{"formula": "Cs2Hg3I8·H2O", "sg": "Cm", "xc": "r²SCAN+rVV10 and r²SCAN", "elastic constant C11 [GPa]": 22.9, "elastic constant C12 [GPa]": 9.2, "elastic constant C13 [GPa]": 6.7, "elastic constant C22 [GPa]": 21.4, "elastic constant C23 [GPa]": 8.0, "elastic constant C33 [GPa]": 20.4}
{"formula": "monoclinic Zn₂Ge₂AsP₃", "sg": "C2, #5", "xc": "r²SCAN", "elastic constant C46 [GPa]": 0.1}
{"formula": "MnInAlTe4", "sg": "I-4", "xc": "r²SCAN+rVV10 and PBEsol+U", "elastic constant C16 [GPa]": -0.1}
{"formula": "monoclinic Pb₂TiO₇Se₂ClF", "sg": "P2₁, #4", "xc": "r²SCAN", "elastic constant C46 [GPa]": 10.4}
{"formula": "tetragonal InCuSiSe₄", "sg": "I4̄, #82", "xc": "r²SCAN+rVV10 and r²SCAN", "elastic constant C16 [GPa]": -1.3}
{"formula": "orthorhombic GaScBa₂Te₅", "sg": "Cmc2₁, #36", "xc": "r²SCAN+rVV10 and r²SCAN", "elastic constant C44 [GPa]": 12.2, "elastic constant C55 [GPa]": 31.5, "elastic constant C66 [GPa]": 21.5}
{"formula": "orthorhombic Cu₂SiS₃", "sg": "Imm2, #44", "xc": "r²SCAN", "elastic constant C11 [GPa]": 138, "elastic constant C12 [GPa]": 45.3, "elastic constant C13 [GPa]": 76.3, "elastic constant C22 [GPa]": 158, "elastic constant C23 [GPa]": 70.6, "elastic constant C33 [GPa]": 122}
{"formula": "hexagonal PdBaO₃", "sg": "P6₃cm, #185", "xc": "r²SCAN", "elastic constant C11 [GPa]": 122, "elastic constant C12 [GPa]": 49.4, "elastic constant C13 [GPa]": 37.1, "elastic constant C33 [GPa]": 212, "elastic constant C44 [GPa]": 28.1}
{"formula": "monoclinic RuMgLaSrO₆", "sg": "Pc, #7", "xc": "r²SCAN and HSE06", "elastic constant C46 [GPa]": -1.7}
{"formula": "hexagonal GaMnLa₃Se₇", "sg": "P6₃, #173", "xc": "r²SCAN+rVV10 and HSE06", "elastic constant C11 [GPa]": 93.4, "elastic constant C12 [GPa]": 30.1, "elastic constant C13 [GPa]": 44.9, "elastic constant C33 [GPa]": 61.5, "elastic constant C44 [GPa]": 32.5}
{"formula": "Y2CrVO8", "sg": "F222", "xc": "r²SCAN+U and HSE06", "elastic constant C44 [GPa]": 89.9, "elastic constant C55 [GPa]": 52.1, "elastic constant C66 [GPa]": 48.9}
{"formula": "tetragonal ZnSrBaN₂", "sg": "I4mm, #107", "xc": "r²SCAN", "elastic constant C11 [GPa]": 103, "elastic constant C12 [GPa]": 29.9, "elastic constant C13 [GPa]": 43.5, "elastic constant C33 [GPa]": 147, "elastic constant C44 [GPa]": 17.9, "elastic constant C66 [GPa]": 41.4}
{"formula": "monoclinic Cd₃Se₂S", "sg": "Cc, #9", "xc": "r²SCAN+rVV10 and r²SCAN", "elastic constant C46 [GPa]": -6.8}
{"formula": "orthorhombic BiMgBa₂As", "sg": "Cmc2₁, #36", "xc": "r²SCAN+rVV10 and r²SCAN", "elastic constant C44 [GPa]": 13.2, "elastic constant C55 [GPa]": 29.1, "elastic constant C66 [GPa]": 27.1}
{"formula": "Cu2ZnSiS4", "sg": "Pc", "xc": "r²SCAN", "elastic constant C44 [GPa]": 36.6, "elastic constant C55 [GPa]": 34.0, "elastic constant C66 [GPa]": 32.3, "elastic constant C15 [GPa]": 0.1, "elastic constant C25 [GPa]": 0.2, "elastic constant C35 [GPa]": -0.2}
{"formula": "monoclinic Sc₄Y₃LaO₁₂", "sg": "Pm, #6", "xc": "r²SCAN", "elastic constant C11 [GPa]": 298, "elastic constant C12 [GPa]": 114, "elastic constant C13 [GPa]": 128, "elastic constant C22 [GPa]": 247, "elastic constant C23 [GPa]": 120, "elastic constant C33 [GPa]": 324}
{"formula": "Bi4Te3Se3", "sg": "R3m", "xc": "r²SCAN+rVV10 and r²SCAN", "elastic constant C11 [GPa]": 78.4, "elastic constant C12 [GPa]": 21.2, "elastic constant C13 [GPa]": 18.7, "elastic constant C33 [GPa]": 33.6, "elastic constant C44 [GPa]": 17.1, "elastic constant C14 [GPa]": 8.9}
{"formula": "rhombohedral TiBi₂CaO₆", "sg": "R3, #146", "xc": "r²SCAN", "elastic constant C15 [GPa]": -13.2}
{"formula": "monoclinic AlCdAgTe₃", "sg": "Cm, #8", "xc": "r²SCAN+rVV10 and r²SCAN", "elastic constant C46 [GPa]": -4.8}
{"formula": "monoclinic SnAg₃F₇", "sg": "Cm, #8", "xc": "r²SCAN", "elastic constant C46 [GPa]": 2.0}
{"formula": "monoclinic C₁₂H₂₂CaO₁₄", "sg": "C2, #5", "xc": "r²SCAN+rVV10 and r²SCAN", "elastic constant C11 [GPa]": 57.2, "elastic constant C12 [GPa]": 7.6, "elastic constant C13 [GPa]": 19.3, "elastic constant C22 [GPa]": 58.3, "elastic constant C23 [GPa]": 13.6, "elastic constant C33 [GPa]": 44.1}
{"formula": "hexagonal MoSeS", "sg": "P6̄m2, #187", "xc": "r²SCAN+rVV10 and r²SCAN", "elastic constant C11 [GPa]": 209, "elastic constant C12 [GPa]": 52.5, "elastic constant C13 [GPa]": 10.9, "elastic constant C33 [GPa]": 48.6, "elastic constant C44 [GPa]": 15.7}
{"formula": "MgAgAs-type NiLuSb", "xc": "r²SCAN", "elastic constant C11 [GPa]": 212, "elastic constant C12 [GPa]": 52.5, "elastic constant C44 [GPa]": 62.2}
{"formula": "rhombohedral InYSe₃", "sg": "R3m, #160", "xc": "r²SCAN+rVV10 and r²SCAN", "elastic constant C11 [GPa]": 75.9, "elastic constant C12 [GPa]": 31.1, "elastic constant C13 [GPa]": 19.4, "elastic constant C33 [GPa]": 49.5, "elastic constant C44 [GPa]": 10.8, "elastic constant C14 [GPa]": 0.3}
{"formula": "tetragonal AlPt₂Ti₂Sb", "sg": "I4̄2d, #122", "xc": "r²SCAN", "elastic constant C11 [GPa]": 221, "elastic constant C12 [GPa]": 119, "elastic constant C13 [GPa]": 115, "elastic constant C33 [GPa]": 217, "elastic constant C44 [GPa]": 77.9, "elastic constant C66 [GPa]": 76.5}
{"formula": "SrTeSe2", "sg": "Pmn21", "xc": "r²SCAN+rVV10 and r²SCAN", "elastic constant C11 [GPa]": 58.0, "elastic constant C12 [GPa]": 15.5, "elastic constant C13 [GPa]": 30.9, "elastic constant C22 [GPa]": 36.6, "elastic constant C23 [GPa]": 19.7, "elastic constant C33 [GPa]": 39.5}
{"formula": "ferroelectric RDP (RbH₂PO₄)", "xc": "r²SCAN", "elastic constant C44 [GPa]": 10.0, "elastic constant C55 [GPa]": 10.6, "elastic constant C66 [GPa]": 42.4}
{"formula": "monoclinic KH₂PO₃S", "sg": "Cm, #8", "xc": "r²SCAN", "elastic constant C11 [GPa]": 36.9, "elastic constant C12 [GPa]": 26.9, "elastic constant C13 [GPa]": 13.9, "elastic constant C22 [GPa]": 59.1, "elastic constant C23 [GPa]": 8.1, "elastic constant C33 [GPa]": 42.0}
{"formula": "Nb2O5", "sg": "P212121", "xc": "r²SCAN", "elastic constant C11 [GPa]": 89.3, "elastic constant C12 [GPa]": 21.5, "elastic constant C13 [GPa]": 18.2, "elastic constant C22 [GPa]": 130, "elastic constant C23 [GPa]": 49.5, "elastic constant C33 [GPa]": 128}
{"formula": "rhombohedral AlCdSbTe", "sg": "R3m, #160", "xc": "r²SCAN+rVV10 and r²SCAN", "elastic constant C11 [GPa]": 81.8, "elastic constant C12 [GPa]": 33.2, "elastic constant C13 [GPa]": 30.4, "elastic constant C33 [GPa]": 94.6, "elastic constant C44 [GPa]": 18.9, "elastic constant C14 [GPa]": -6.8}
{"formula": "monoclinic Al₂Ag₂Se₃S", "sg": "C2, #5", "xc": "r²SCAN", "elastic constant C44 [GPa]": 25.0, "elastic constant C55 [GPa]": 14.4, "elastic constant C66 [GPa]": 26.5, "elastic constant C15 [GPa]": -8.8, "elastic constant C25 [GPa]": -0.2, "elastic constant C35 [GPa]": -0.4}
{"formula": "BiMg2InO6", "sg": "R3", "xc": "r²SCAN", "elastic constant C15 [GPa]": 0.7}